DFT results

Ca₃Li₆Mg₂O₈ (space group No. 166) was studied in r²SCAN, where its total magnetic moment per atom equals 0.00 Bohr magnetons per atom.
Within r²SCAN, CoNbO₄ (space group No. 109) is found to have a total magnetic moment per atom of 0.00 Bohr magnetons per atom.
Within r²SCAN, manganese(II) phosphide (space group No. 137) is found to have a total magnetic moment per atom of 0.00 Bohr magnetons per atom.
Within r²SCAN, CoMnRhS₄ (space group No. 74) is found to have a total magnetic moment per atom of 0.00 Bohr magnetons per atom.
Within r²SCAN, K₃Te₇ (space group No. 65) is found to have a total magnetic moment per atom of 0.00 Bohr magnetons per atom.
MnZnSb (space group R3m) was studied in r²SCAN, where its total magnetic moment per atom equals 0.00 Bohr magnetons per atom.
Within r2SCAN+U, Fe₃LiO₄ (space group No. 1) is found to have a total magnetic moment per atom of 0.62 Bohr magnetons per atom.
Within r2SCANh, AsPtY (space group No. 194) is found to have a total magnetic moment per atom of 0.00 Bohr magnetons per atom.
Within r²SCAN, phenakite-type lithium tetrafluoroberyllate is found to have a total magnetic moment per atom of 0.00 Bohr magnetons per atom.
Co₂CsS₄ (space group No. 87) was studied in r²SCAN, where its total magnetic moment per atom equals 0.00 Bohr magnetons per atom.
Within GGA-PBE, sulfuric acid (space group No. 15) is found to have a total magnetic moment per atom of 0.00 Bohr magnetons per atom.
Within r²SCAN, LaSbO3 (space group P21/c) is found to have a total magnetic moment per atom of 0.00 Bohr magnetons per atom.